Formula	Case	Theory	Remark	Core-level Sn 3d5/2 binding energy (from the vacuum level of the adsorbate-free surface, calibrated to one measured line) [eV]
SnO2(110) (rutile), hydroxylated, with 4.7 terminal OH/nm² and 4.7 bridging OH/nm²	surface Sn atom (bonded to 6 O, and to Zn of the adsorbate; 2.1 Å below the adsorbate-free surface's top heavy atom) beside the adsorbed product of the step O-H* + O-ZnEt* → (O)2Zn* + C2H6 (earlier: ZnEt2 binds at O-H and loses Et as C2H6), areal coverage of 0.78 per square nanometer	r²SCAN ΔSCF on r²SCAN+rVV10 geometries	its lab check passed, but had no case like this; its calibration, in a metal, may not carry over; the product may have lower forms	491.95